{"formula": "C_Si–F complex near the interface between SiO2 and the polar faces of 4H-SiC", "case": "0.8 Å from the SiO2/4H-SiC(0001) Si-face interface (interface 1), on the 4H-SiC side", "xc": "r²SCAN", "remark": "one site in one model; shallow levels aren't counted", "stable charge state at the VBM of 4H-SiC [e]": 1, "stable charge state at the CBM of 4H-SiC [e]": 0.00}
{"formula": "•C≡Si3 center with Cl added close to the interface of Al2O3 with (0001)-oriented 4H-SiC", "case": "1.1 Å from the Al2O3/4H-SiC(000-1) C-face interface (interface 2), on the 4H-SiC side", "xc": "TASK", "remark": "one site in one model; shallow levels aren't counted; a lower structure may be missing; the passivant doesn't stay bonded at the defect; the defect moves or rebonds away from this site; its depth differs with its charge", "stable charge state at the VBM of 4H-SiC [e]": -1, "stable charge state at the CBM of 4H-SiC [e]": -2}